Computed values

Q: What does DFT-r2SCAN give for BiIn3Pb [I4mm]?
A: The V/N is 33.9 A^3/atom.

Task: estimate the Boltzmann equation in PET-OMat (on a structure that the potential relaxed and DFT didn't) result for NaNi3Sb3Ti2 [Imm2] (temperature: 300).
Answer: average κL at 300 K (MLIP, BTE) 6.40 W/m·K, κL along the highest-κL direction (BTE, MLIP, 300 K) 7.30 W/m·K, κL along the lowest-κ direction at 300 K (MLIP, BTE) 5.20 W/m·K, highest-to-lowest directional ratio of lattice thermal conductivity κl at 300 K obtained by solving the BTE with a machine learning potential (MLP) 1.39, κL,avg (300 K, isotopically pure, BTE, MLIP) 6.40 W/m·K and mean relative phonon linewidth at 300 K (BTE, machine-learning potential) 0.8 %

Q: What does r²SCAN+rVV10 give for Cl4NbOTl [C2]?
A: The V/N is 23.8 A^3/atom.

Task: estimate the DD-r²SCANH result for K5(NO2)(OH)4 [P1].
Answer: calculated band gap Eg 7.27 eV

Q: What does DFT-PBEsol give for As2Cu2K [I4/mmm]?
A: The Allen–Dynes logarithmic average frequency is 8.8 meV and the λ⟨ω²⟩ is 63 meV².

Q: What does DFT-r2SCAN give for Nb13Pt3 [Fm-3] (wavelength: 633, thickness: 10)?
A: The CIELAB chroma C*ab is 2, the planar-surface αs is 31 %, the T_vis (daylight, 10 nm thick film) is 12 %, the spectral bandwidth of optical hyperbolicity is 0.00 eV and the polarization contrast in reflectance at 633 nm is 0 points.

Task: estimate the linear response in PBEsol result for ThCr2Si2-type BaRu2As2 [I4/mmm].
Answer: EPC constant λ 0.21

Q: What does DFT-HSE06 give for H2O3PRb [P1]?
A: The calculated minimum direct band gap is 7.43 eV, the theoretical density is 2.57 g cm⁻³ and the decomposition energy (negative if stable) is 22 meV per atom.

Q: What does DFT-r2SCAN give for SrIn4 [Imma]?
A: The calculated band gap Eg is 0.00 eV.

Q: What does r²SCAN+rVV10 give for Cs2STe2Zr [Cmc21]?
A: The calculated minimum direct band gap is 1.83 eV.

Task: estimate the r²SCAN+rVV10 result for BaSr2Ge2N2 [P21/m].
Answer: maximum plasma energy ħω_p 3.68 eV and ratio of the largest to the intermediate principal plasma frequency 5.4

Q: What does DFT-PBE give for Cd4ScZr3 [I4/mmm]?
A: The net magnetic moment μ is 0.00 μB per atom.